Calculated properties

We ran r2SCAN on LaMg3Zn2 (C2/m) and found that its imaginary part of the interband dielectric function at 3 eV is 11 and its imaginary part of the interband dielectric function at 5 eV is 3.8.
We ran r2SCAN on Fe$_3$Rh$_4$Zn (Pmmm) and found that its imaginary part of the interband dielectric function at 0.5 eV is 12, its imaginary part of the interband dielectric function at 0.75 eV is 13, its imaginary part of the interband dielectric function at 1 eV is 24, its imaginary part of the interband dielectric function at 1.25 eV is 30, its imaginary part of the interband dielectric function at 1.5 eV is 32 and its imaginary part of the interband dielectric function at 2 eV is 30.
We ran r²SCAN+rVV10 on PrAuBi2 (P4/nmm) and found that its imaginary part of the interband dielectric function at 0.5 eV is 55, its imaginary part of the interband dielectric function at 0.75 eV is 30, its imaginary part of the interband dielectric function at 1 eV is 23, its imaginary part of the interband dielectric function at 1.25 eV is 24, its imaginary part of the interband dielectric function at 1.5 eV is 32 and its imaginary part of the interband dielectric function at 2 eV is 27.
When Sr$_2$IrZn$_7$ (P$\bar{4}$m2) is calculated with r2SCAN, the imaginary part of the interband dielectric function at 0.5 eV is 85, the imaginary part of the interband dielectric function at 0.75 eV is 56, the imaginary part of the interband dielectric function at 1 eV is 45, the imaginary part of the interband dielectric function at 1.25 eV is 27, the imaginary part of the interband dielectric function at 1.5 eV is 20 and the imaginary part of the interband dielectric function at 2 eV is 12.
When HfMnGa2 (P4/mmm) is calculated with r2SCAN, the imaginary part of the interband dielectric function at 3 eV is 16 and the imaginary part of the interband dielectric function at 5 eV is 10.
When Sc$_6$As$_2$PSe$_3$ (C2/m) is calculated with r2SCAN, the imaginary part of the interband dielectric function at 0.5 eV is 13, the imaginary part of the interband dielectric function at 0.75 eV is 4.4, the imaginary part of the interband dielectric function at 1 eV is 8.1, the imaginary part of the interband dielectric function at 1.25 eV is 3.7, the imaginary part of the interband dielectric function at 1.5 eV is 3.2 and the imaginary part of the interband dielectric function at 2 eV is 5.1.
When Pb$_3$SnSe$_4$ (P4/mmm) is calculated with r²SCAN+rVV10, the imaginary part of the interband dielectric function at 0.5 eV is 2.7, the imaginary part of the interband dielectric function at 0.75 eV is 3.5, the imaginary part of the interband dielectric function at 1 eV is 4.9, the imaginary part of the interband dielectric function at 1.25 eV is 7.1, the imaginary part of the interband dielectric function at 1.5 eV is 11 and the imaginary part of the interband dielectric function at 2 eV is 19.
We ran r2SCAN on Mg$_4$Pd$_3$Pt$_2$ (P$\bar{3}$m1) and found that its imaginary part of the interband dielectric function at 3 eV is 8.7 and its imaginary part of the interband dielectric function at 5 eV is 4.8.
When Ba2IrPdAl4 (Amm2) is calculated with r2SCAN, the imaginary part of the interband dielectric function at 0.5 eV is 57, the imaginary part of the interband dielectric function at 0.75 eV is 47, the imaginary part of the interband dielectric function at 1 eV is 32, the imaginary part of the interband dielectric function at 1.25 eV is 20, the imaginary part of the interband dielectric function at 1.5 eV is 13 and the imaginary part of the interband dielectric function at 2 eV is 8.7.
We ran r2SCAN on LaScNi$_2$ (Amm2) and found that its imaginary part of the interband dielectric function at 0.5 eV is 58, its imaginary part of the interband dielectric function at 0.75 eV is 42, its imaginary part of the interband dielectric function at 1 eV is 33, its imaginary part of the interband dielectric function at 1.25 eV is 26, its imaginary part of the interband dielectric function at 1.5 eV is 19 and its imaginary part of the interband dielectric function at 2 eV is 20.
We ran r2SCAN on Y$_2$PtAl$_6$Si$_4$ (R$\bar{3}$m) and found that its imaginary part of the interband dielectric function at 0.5 eV is 14, its imaginary part of the interband dielectric function at 0.75 eV is 16, its imaginary part of the interband dielectric function at 1 eV is 21, its imaginary part of the interband dielectric function at 1.25 eV is 18, its imaginary part of the interband dielectric function at 1.5 eV is 16 and its imaginary part of the interband dielectric function at 2 eV is 25.
We ran r2SCAN on NbZn$_3$Ga$_3$ (R$\bar{3}$m) and found that its imaginary part of the interband dielectric function at 3 eV is 22 and its imaginary part of the interband dielectric function at 5 eV is 12.
We ran r2SCAN on EuPdTl$_2$ (Cmcm) and found that its imaginary part of the interband dielectric function at 0.5 eV is 71, its imaginary part of the interband dielectric function at 0.75 eV is 48, its imaginary part of the interband dielectric function at 1 eV is 37, its imaginary part of the interband dielectric function at 1.25 eV is 31, its imaginary part of the interband dielectric function at 1.5 eV is 20 and its imaginary part of the interband dielectric function at 2 eV is 18.
When ScMoB2 (Amm2) is calculated with r2SCAN, the imaginary part of the interband dielectric function at 3 eV is 18 and the imaginary part of the interband dielectric function at 5 eV is 12.
We ran r2SCAN on CaPd3Al5 (Cmcm) and found that its imaginary part of the interband dielectric function at 0.5 eV is 82, its imaginary part of the interband dielectric function at 0.75 eV is 56, its imaginary part of the interband dielectric function at 1 eV is 38, its imaginary part of the interband dielectric function at 1.25 eV is 30, its imaginary part of the interband dielectric function at 1.5 eV is 22 and its imaginary part of the interband dielectric function at 2 eV is 11.
We ran r²SCAN+rVV10 on trigonal IrTe$_2$ and found that its imaginary part of the interband dielectric function at 3 eV is 14 and its imaginary part of the interband dielectric function at 5 eV is 9.1.
When YRhZn11 (C2/m) is calculated with r2SCAN, the imaginary part of the interband dielectric function at 0.5 eV is 140, the imaginary part of the interband dielectric function at 0.75 eV is 69, the imaginary part of the interband dielectric function at 1 eV is 45, the imaginary part of the interband dielectric function at 1.25 eV is 35, the imaginary part of the interband dielectric function at 1.5 eV is 28 and the imaginary part of the interband dielectric function at 2 eV is 17.
We ran r2SCAN on Nb$_2$W (Fmmm) and found that its imaginary part of the interband dielectric function at 3 eV is 20 and its imaginary part of the interband dielectric function at 5 eV is 23.
When Zr$_3$Pd$_2$ (P4/mbm) is calculated with r2SCAN, the imaginary part of the interband dielectric function at 0.5 eV is 89, the imaginary part of the interband dielectric function at 0.75 eV is 59, the imaginary part of the interband dielectric function at 1 eV is 60, the imaginary part of the interband dielectric function at 1.25 eV is 40, the imaginary part of the interband dielectric function at 1.5 eV is 31 and the imaginary part of the interband dielectric function at 2 eV is 21.
When Eu$_3$Pd$_2$ (R$\bar{3}$) is calculated with r2SCAN, the imaginary part of the interband dielectric function at 3 eV is 8.3 and the imaginary part of the interband dielectric function at 5 eV is 4.6.
We ran r2SCAN on Hf$_2$FeZn (P4/mmm) and found that its imaginary part of the interband dielectric function at 3 eV is 18 and its imaginary part of the interband dielectric function at 5 eV is 10.
When Ta3VGe2C2 (P3m1) is calculated with r2SCAN, the imaginary part of the interband dielectric function at 3 eV is 16 and the imaginary part of the interband dielectric function at 5 eV is 12.
We ran r2SCAN on Ti$_4$CO (I4$_1$md) and found that its imaginary part of the interband dielectric function at 0.5 eV is 56, its imaginary part of the interband dielectric function at 0.75 eV is 31, its imaginary part of the interband dielectric function at 1 eV is 26, its imaginary part of the interband dielectric function at 1.25 eV is 22, its imaginary part of the interband dielectric function at 1.5 eV is 20 and its imaginary part of the interband dielectric function at 2 eV is 20.
When FeCuZn (I4mm) is calculated with r2SCAN, the imaginary part of the interband dielectric function at 0.5 eV is 67, the imaginary part of the interband dielectric function at 0.75 eV is 36, the imaginary part of the interband dielectric function at 1 eV is 22, the imaginary part of the interband dielectric function at 1.25 eV is 13, the imaginary part of the interband dielectric function at 1.5 eV is 12 and the imaginary part of the interband dielectric function at 2 eV is 9.7.